Simulation summary

GGA-PBE predicts that the chromium titanium hafnium nitride CrTi2HfN4 [Pmmm] (+2% biaxial strain parallel to (001), zero out-of-plane strain) has a total magnetic moment per atom of 0.2 μB/atom.

r²SCAN gives LiSbS2 [C2/c] an average volume per atom of 21 Å³ per atom.

LDA predicts that NbHfGe2O8 [P-4m2] (remark: doubtful: it includes the strain energy of another functional's geometry) has a formation enthalpy of -2.6 eV per atom.

GGA-PBEsol predicts that rutile TiO2 [P4_2/mnm] ((001) in-plane biaxial strain of -3%) has an a-axis length of 4.460 Å, a c-axis lattice parameter of 3.013 Å, a mass density of 4.424 g/cm³, a mean NN distance of 1.918 Å, a d_min(O–first shell) of 1.918 Å and a longest O–neighbour distance in the first coordination sphere of 1.949 Å. Experiment gives unstrained TiO2 (rutile, P42/mnm) a = 4.594, c = 2.959 Å and a density of 4.26 g/cm³ (white pigment).